Q: What does r2SCAN give for N segregated to the Σ3 (112)[1-10] coherent twin STGB in body-centred cubic W (segregant areal density 1.36 nm^-2) (remark: this method missed its lab check)?
A: The strongest-binding-site segregation energy, relative to the most stable site in bulk W (negative if bound) is -1.84 eV.